Relaxed structures from a DFT study of F on O's site next to Ti on Zr's site in ZrO2 (P21/c); on the O site with 3 Zr at a mean 2.09 Å

They can include metastable forms, forms that only their symmetry keeps from distorting, and reference structures, such as a clean host or a free molecule. Many lattices were held, and may come from another functional. Learned potentials proposed many of the starting structures, and made any amorphous part.

A supercell with the defect (1 F, 95 O, 1 Ti and 47 Zr atoms, charge -1, net moment 2 μB), relaxed in HSE06:
144
Lattice="-4.2917 -10.4497 -5.2508 4.2917 -10.4497 5.2508 -11.1685 5.2249 5.2802" pbc="T T T"
Zr -3.396 -10.234 -3.729
O -4.952 -9.117 -2.755
O -4.5 -11.81 -2.495
O -4.496 -6.585 -2.495
O -2.611 -4.367 -1.855
O -2.617 -14.779 -1.828
O -7.77 -9.564 -1.826
O -2.63 -9.571 -1.84
Zr -6.06 -10.672 -1.527
Zr -6.026 -5.408 -1.504
Zr -3.803 -13.286 -1.074
Zr -8.948 -8.056 -1.087
Zr -3.816 -8.062 -1.096
O -2.099 -17.39 -0.793
O -7.252 -12.17 -0.793
O -2.104 -12.163 -0.774
O -2.092 -6.975 -0.792
O -12.429 -6.929 -0.764
O -7.247 -6.942 -0.775
O -0.214 -19.612 -0.129
O -5.384 -14.408 -0.114
O -0.218 -14.389 -0.132
O -10.531 -9.175 -0.109
O -5.381 -9.187 -0.122
O -0.23 -9.194 -0.119
O -10.549 -3.96 -0.104
O -0.244 -3.939 -0.117
O -5.52 -3.997 -0.019
O -4.93 -11.721 0.133
O -10.085 -6.493 0.141
O -4.899 -6.511 0.132
O -3.059 -13.961 0.805
O -8.199 -8.732 0.807
O -3.043 -8.749 0.797
O -13.355 -3.516 0.823
O -8.242 -3.484 0.832
O -3.049 -3.503 0.808
Zr -1.343 -18.045 1.113
Zr -6.486 -12.84 1.111
Zr -1.319 -12.848 1.132
Zr -11.645 -7.615 1.118
Zr -6.482 -7.604 1.106
Zr -1.339 -7.615 1.108
Zr -1.354 -2.455 1.147
Zr -11.637 -2.39 1.136
Zr -6.469 -2.401 1.097
Zr -4.242 -15.454 1.547
Zr 0.886 -10.261 1.539
Zr -9.397 -10.225 1.538
Zr -4.237 -10.232 1.542
Zr -9.397 -4.996 1.549
Zr -4.243 -4.974 1.515
Zr 0.911 -5.013 1.528
Zr -4.253 0.215 1.516
Zr 0.914 -15.414 1.57
O -2.554 -16.587 1.847
O -7.692 -11.35 1.844
O -2.529 -6.125 1.842
O -2.52 -0.896 1.796
O -2.57 -11.38 1.856
O -12.86 -6.137 1.859
O -7.69 -6.117 1.853
O -7.693 -0.892 1.866
O -0.745 -14.391 2.47
O -5.825 -14.334 2.515
O -10.964 -9.11 2.519
O -5.811 -9.111 2.511
O -0.642 -9.091 2.512
O -10.972 -3.888 2.533
O -0.659 -3.885 2.515
O -5.809 1.338 2.512
O -5.811 -3.875 2.558
O -0.22 -11.753 2.692
O -5.367 -17.025 2.767
O -10.512 -11.799 2.771
O -5.37 -11.797 2.765
O -10.522 -6.573 2.762
O -5.362 -6.573 2.761
O -0.198 -6.558 2.765
O -10.508 -1.349 2.774
O -5.351 -1.343 2.766
O -8.643 -14.775 3.436
O -3.504 -14.789 3.441
O -8.633 -9.556 3.428
O -3.472 -9.552 3.426
O 1.679 -9.583 3.448
O -3.478 -4.328 3.433
O -8.633 0.904 3.447
O -8.641 -4.331 3.451
Zr -6.924 -15.895 3.745
Zr -6.919 -10.668 3.741
Zr -1.743 -10.716 3.732
Zr -1.778 -5.455 3.74
Zr -6.916 -5.442 3.742
Zr -12.131 -0.204 3.738
Zr -6.92 -0.224 3.735
Zr -12.066 -10.667 3.765
Zr -12.081 -5.454 3.754
Zr -9.814 -13.259 4.192
Zr -4.678 -13.287 4.174
Ti 0.332 -13.345 4.174
Zr -9.827 -8.057 4.172
Zr -4.67 -8.071 4.157
Zr 0.476 -8.059 4.161
Zr -9.842 -2.834 4.185
Zr -4.68 -2.835 4.165
Zr -9.839 2.386 4.176
F 2.175 -12.164 4.402
O -8.113 -12.165 4.481
O -2.994 -12.162 4.484
O -8.114 -6.937 4.479
O -2.969 -6.94 4.476
O -8.124 -1.714 4.49
O -6.238 -9.178 5.14
O -1.088 -9.164 5.131
O -6.245 -3.954 5.166
O -10.943 -11.708 5.406
O -5.797 -11.713 5.396
O -0.67 -11.68 5.392
O -10.927 -6.501 5.383
O -5.784 -6.49 5.392
O -0.637 -6.496 5.387
O -10.941 -1.269 5.42
O -5.791 -1.267 5.39
O -11.031 3.962 5.377
O -9.046 -8.73 6.049
O 1.242 -8.73 6.048
O -3.913 -8.734 6.061
O -9.071 -3.504 6.087
O -3.909 -3.507 6.058
O -9.076 1.719 6.067
Zr -7.351 -7.614 6.367
Zr -2.195 -7.627 6.363
Zr -7.368 -2.387 6.365
Zr -5.104 -10.237 6.804
Zr -5.09 -5.006 6.789
O -8.547 -11.362 7.096
O -8.533 -6.117 7.126
O -3.394 -6.12 7.099
O -8.545 -0.886 7.113
O -6.664 -9.095 7.776
O -6.684 -3.891 7.79
O -6.204 -6.558 8.023
Zr -7.723 -5.362 8.959
